Computed values

Pt3Sb2 in Ibam by r²SCAN => E_f -0.38 eV per atom
antiperovskite Yb3SnO by r²SCAN => per-atom electron population of the occupied Sn(5p) states 2.9, Sn 5p-band center vs. E_F (occupied states) -2.31 eV, per-atom electron population of the occupied O(2p) states 4.9, O 2p-band center vs. E_F (occupied states) -5.90 eV
VMo2Cr in F-43m by r²SCAN => d_NN(Mo–Mo) 2.65 Å, V–Cr nearest-neighbor distance 2.65 Å, V–Mo nearest-neighbor distance 2.65 Å
La2O2(CO3) in C2/c by HSE => theoretical bandgap energy 5.47 eV